Computed values

Within SCAN, Pb3MgS4 (P4/mmm, no. 123) is found to have a hole mass (harmonic mean over directions) of 0.145 m_e.

CrCoPt2 (P4/mmm, no. 123) (+3% (001) biaxial strain) was studied in PBEsol+DMFT, where its largest lasting moment of a d shell in the paramagnet equals 3.204 μB and its largest instantaneous moment of a d shell equals 3.535 μB.

Experimentally, InSb (cubic, F-43m) has a formation enthalpy of -30.5 kJ/mol (298 K). Within N12, InSb (Pmna, no. 53) is found to have a formation energy of 0.09 eV per atom.

TaAg8 (I4/mmm, no. 139) (-0.8% (001) biaxial strain) was studied in GGA-PBEsol, where its volume equals 16.7 Å³ per atom.